Computed values

Nb3SBr7 (P3m1), sheet, 1 layer | r2SCAN+D3(BJ) | mean nearest-neighbour distance 2.562 Å | thickness d from the bottommost to the topmost atom 3.439 Å | unit-cell edge length a 7.117 Å
Zn2VO4 (C2/m), (100) face, 5.1 Å film | PBEsol | mean nearest-neighbour distance 1.883 Å | slab thickness d between the centres of the outermost atoms 2.991 Å | minimum distance between any two atoms 1.881 Å
YTlGeBr6 (P312), (11-20) face, 10.8 Å film | HSE06 | mean nearest-neighbour distance 2.741 Å | slab thickness d between the centres of the outermost atoms 10.37 Å | minimum distance between any two atoms 2.479 Å
ScTaN2 (P63/mmc), (11-20) face, 7.6 Å film | r2SCAN | mean nearest-neighbour distance 2.096 Å | slab thickness d between the centres of the outermost atoms 6.247 Å | minimum distance between any two atoms 1.959 Å